DFT results

formula; symmetry; system; method; remark; result
rhombohedral Ca1 I1 Mg1 Sb1; R-3m, no. 166; isolated sheet, 1L; HSE12+SOC; -; "calculated lowest direct bandgap 2.792 eV; directionally averaged hole effective mass (harmonic mean) 0.256 m_e"
(100)-oriented tetragonal Au1 S2 Tl1 surface; P4/mbm, no. 127; 11.1-Å-thick slab; DFT-PBEsol; doubtful: the gap is so narrow that the bands may be crossed or inverted; calculated lowest direct bandgap 0.604 eV
(110)-oriented cubic Ag1 Cl6 Cs2 Ir1 surface; Fm-3m, no. 225; 7.1-Å-thick slab; DFT-PBEsol; -; calculated lowest direct bandgap 0.685 eV
(110)-oriented monoclinic Be1 Cl3 Cs1 surface; C2/m, no. 12; 7.0-Å-thick slab; hybrid DFT (HSE06); -; calculated lowest direct bandgap 6.457 eV
(001)-oriented rock salt SrPo surface; -; 10.1-Å-thick slab; v2-sregTM; -; calculated lowest direct bandgap 1.912 eV
rhombohedral Ba1 Sb2 Th1; R-3m, no. 166; -; hybrid DFT (HSE06); -; calculated lowest direct bandgap 0.854 eV
tetragonal Al2 As2 Ga3 Sb3; I-4m2, no. 119; -; hybrid DFT (HSE06); -; calculated lowest direct bandgap 0.948 eV
(001)-oriented monoclinic Lu1 Nb1 O4 surface; C2/m, no. 12; 20.2-Å-thick slab; hybrid DFT (HSE06); -; calculated lowest direct bandgap 5.075 eV
(100)-oriented monoclinic Ac1 H1 O2 surface; P2_1, no. 4; 8.5-Å-thick slab; hybrid DFT (HSE06); -; calculated lowest direct bandgap 4.523 eV
(110)-oriented tetragonal Be1 Mg1 Se2 surface; I-42d, no. 122; 4.0-Å-thick slab; DFT-PBEsol; -; calculated lowest direct bandgap 3.353 eV
Al2 Ba1 S4; -; thin (100)-oriented layer, thickness ≈ 8 Å, indices referred to the ordered cell, Se substituted for the outermost S; HISS; -; calculated lowest direct bandgap 4.603 eV
triclinic P1 S3 Zn1; P-1, no. 2; isolated sheet, 2-layer; HSE06+D3; -; calculated lowest direct bandgap 4.215 eV